Crystal, Space group, System, measured, Functional, Remark, Result
monoclinic AlNbP2I2, P2/m, -, -, PBE+D3(BJ), -, density of states N(E) averaged over approximately EF ± 0.2 eV 0.469 states/eV per atom
hexagonal TiNbN2, P-6m2, -, -, DFT-PBE, -, density of states N(E) averaged over approximately EF ± 0.2 eV 0.609 states/eV per atom; Fermi-surface average of vF 2.430 10⁵ m/s
HfTi2C2N, P-3m1, -, -, LDA (VWN), -, density of states N(E) averaged over approximately EF ± 0.2 eV 0.243 states/eV per atom
orthorhombic Pd2GeSi, Pmma, -, -, DFT (LDA), -, density of states N(E) averaged over approximately EF ± 0.2 eV 0.249 states/eV per atom
trigonal TaNb2CN2, P3m1, under biaxial strain of +1.5% in the (0001) plane, -, r2SCAN+rVV10, -, density of states N(E) averaged over approximately EF ± 0.2 eV 0.395 states/eV per atom
cubic Au, Fm-3m, -, "shear modulus = 28 GPa (fcc, 293 K), Young's modulus = 80 GPa (fcc, 298 K), C11 = 192.9 GPa (fcc, single crystal, 298 K), C12 = 163 GPa (fcc, 298 K)", DFT (LDA), -, density of states N(E) averaged over approximately EF ± 0.2 eV 0.280 states/eV per atom; Fermi-surface average of vF 13.46 10⁵ m/s; G_VRH 25.46 GPa; isotropic Young's modulus in the Voigt–Reuss–Hill (VRH) scheme 73.25 GPa; elastic constant C11 216.7 GPa; elastic constant C12 189.2 GPa
orthorhombic AuInClBr, Amm2, keeping the AgInClBr lattice, -, rev-vdW-DF2, doubtful, density of states N(E) averaged over approximately EF ± 0.2 eV 0.222 states/eV per atom
monoclinic Ga4S3Te3, C2/m, keeping the Sb4S3Te3 lattice, -, DFT (LDA), -, density of states N(E) averaged over approximately EF ± 0.2 eV 0.442 states/eV per atom
VPt2Se6, -, two-dimensional (2D) nanosheet, -, DFT-r2SCAN, -, density of states N(E) averaged over approximately EF ± 0.2 eV 0.325 states/eV per atom; spin polarization near the Fermi level 62.80 %; max. atomic spin moment ms 1.367 μ_B
trigonal RuNi, P3m1, -, -, DFT-PBE, -, density of states N(E) averaged over approximately EF ± 0.2 eV 1.545 states/eV per atom; spin polarization near the Fermi level -7.43 %; max. atomic spin moment ms 0.244 μ_B
hexagonal TaSiC2, P6_3mc, under 5 GPa, -, DFT-r2SCAN, -, density of states N(E) averaged over approximately EF ± 0.2 eV 0.309 states/eV per atom
hexagonal TaMoSe4, P-6m2, -, -, PBE+D3(BJ), -, density of states N(E) averaged over approximately EF ± 0.2 eV 0.425 states/eV per atom; G_VRH 34.54 GPa; isotropic Young's modulus in the Voigt–Reuss–Hill (VRH) scheme 85.03 GPa; elastic constant C11 173.4 GPa; elastic constant C12 52.90 GPa; elastic constant C13 18.55 GPa